Simulation summary

Compound  Symmetry  Theory  min. optical phonon freq. at Γ (imag. as negative) [cm-1]
tetragonal La₂MnCo₃P₄  P4̄m2  DFT-HSE06  106.3